First-principles data

r2SCAN meta-GGA gives the complex formed by F replacing N and Ge replacing Ga in wurtzite gallium(III) nitride (net spin 0 μB at charge +3 and 1 μB at charge +2) (remark: one charge is never the lowest (negative U); the pair isn't bound at some charges; this method missed its lab check) a transition level above valence band (+3/+2) of 0.87 eV and a transition level below conduction band (+3/+2) of 1.50 eV.

HSE06 hybrid DFT predicts that Sn replacing S in cubic Zn4SeS3 (P-43m, no. 215) (an ordered alloy) (remark: the host's gap may be too narrow) has a transition level above valence band (+4/+2) of 0.60 eV, a transition level below conduction band (+4/+2) of 2.44 eV, a transition level above valence band (+2/+1) of 0.81 eV, a transition level below conduction band (+2/+1) of 2.22 eV, a transition level above valence band (+1/0) of 1.32 eV and a transition level below conduction band (+1/0) of 1.71 eV.